DFT results

| formula | space group | system | method | surface energy σ [J/m2] |
|---|---|---|---|---|
| rhombohedral tungsten telluride (W3Te4) | #148 | (0001) surface plane, film thickness 7.8 Å | r2SCAN | 0.71 |
| cubic copper phosphide (Cu2P) | #225 | (111) surface plane, film thickness 9.4 Å | r2SCAN+D3(BJ) | 1.23 |